First-principles data

non-crystalline SiO₂ carrying 4.1 OH per nm² of surface, surface O atom (bonded to H and Si, and to Si of the adsorbate; donating an H bond to O; 0.1 Å below the adsorbate-free surface's top heavy atom) beside intact adsorbed SiCl2, surface coverage 0.69 nm⁻²; r2SCAN+rVV10 (remark: one small patch, and a learned potential made the glass; the surface is metastable, as it has a lower form; at best metastable, as a reacted form is lower); O–H bond length 1.05 angstrom; O–Si bond length 1.65 angstrom; surface–adsorbate O–Si bond length 1.91 angstrom; H···O distance as donor D in D–H···O 1.41 angstrom